- SrBiO(AsO4) in P-1: r2SCAN mean electron effective mass 0.80 m_e
- Sr2IrPt3Ga4 in P-4m2: r2SCAN colour CIELAB (L*) 83, colour CIELAB (a*) -4, colour CIELAB (b*) 6, colour CIELAB (C*) 7
- PbSnAt4 in P2/m: r2SCAN+rVV10 shifted to the HSE06 gap refractive index at 589 nm (at 6° from a) 3.32, refractive index at 589 nm (along b) 3.37, refractive index at 589 nm (nearly perpendicular to the ab plane) 3.38
- AgMnS2 in Cm: r2SCAN mean Bader basin volume (Ag) 20.9 Å³, mean Bader basin volume (Mn) 10.0 Å³, mean Bader basin volume (S) 22.0 Å³